DFT results

At the DFT (LDA) level, In2Pd (space group Fm-3m, No. 225) shows a DOS near EF (about ±0.2 eV) of 0.366 states/eV per atom, an average vF of 11.95 10⁵ m/s, a Hill-averaged shear modulus GH of 28.78 GPa, a modulus of elasticity (Hill average) of 79.01 GPa, a C11 of 138.2 GPa and a C12 of 85.81 GPa.